Simulation summary

WMnCoGa (I4/mmm) by DFT (PBEsol) => bulk modulus 247 GPa
Hg3Cd3SeTe5 (P3m1) by DFT (PBEsol) => bulk modulus 42 GPa
Zr₃AlC (Pm3̄m) by DFT-LDA => bulk modulus 151 GPa
Al₄P₃As (R3m) by PET-OMat-S (machine-learned potential) => bulk modulus 78 GPa
Rh₂CdZn₃ (Cmmm) by DFT (PBEsol) => bulk modulus 152 GPa
NaCd₂GaSe₃S (Cm) by PET-MAD-S 1.6 (machine-learned potential) => bulk modulus 42 GPa
Ti₃Al₃Si₂C₄ (P3̄m1) by DFT (PBEsol) => bulk modulus 162 GPa
ZrNbSi₂Sb₂ (P4mm) by PET-OMat-S (machine-learned potential) => bulk modulus 114 GPa